Formula	Space group	Case	measured	Method	Calculated VBM–CBM gap [eV]
Sr2HfZrO6	Fm-3m	at 5 GPa	-	GGA-PBEsol	3.53
orthorhombic Mg₃ZnTe₄	Cmmm, no. 65	-	-	HSE06@PBE	0.74
TiZr3O8	P2/m	on the lattice of TiRu3O8	-	HSE	4.53
tetragonal Pb₂MgH₆	I4/mmm, no. 139	-	-	r²SCAN	0.00
rhombohedral Ga₂O₃	R3m, no. 160	-	Ga2O3 (γ, defect spinel): band gap = 5.0 eV	GGA-PBEsol	1.93
orthorhombic SrTiO₃	Amm2, no. 38	-	SrTiO3 (perovskite): band gap = 3.2 eV (indirect, approximate)	GW (G₀W₀@LDA)	3.50
TiS	P-6m2	-	-	GGA-PBE	0.00
tetragonal InSb	P4/nmm, no. 129	fixed InBi cell	unstrained InSb (ZnS type, F-43m): band gap = 0.17 eV (298 K)	PBE+D3(BJ)	0.00
orthorhombic ScAgSe₂	P2₁2₁2₁, no. 19	fixed LuAgSe₂ cell	-	HSE	1.80
orthorhombic CsCuS₂	Cmcm, no. 63	-	-	r²SCAN	1.08
cubic SrSnO₃	Pm3̄m, no. 221	-	SrSnO3 (Pnma): band gap = 4.16 eV	r²SCAN	2.11
SiGe	P3m1	-	Si0.5Ge0.5 (alloy, amorphous): optical gap = 1.45 eV (film, hydrogenated a-Si,Ge:H, about 50 at.% Ge, glow discharge, Tauc plot)	r²SCAN0	1.92
GeSi3	P3m1	-	-	GW (G₀W₀@PBE)	0.88
Ba3Zr2O7	I4/mmm	+4.5% shear strain between [110] and [001]	-	optB88-vdW	3.08
cubic SrCoO₃	-	-2.4% equibiaxial strain in (001), other strain components zero	-	optB88-vdW	0.00
orthorhombic RuTa₃O₈	Cmmm, no. 65	-	-	GGA-PBE	0.00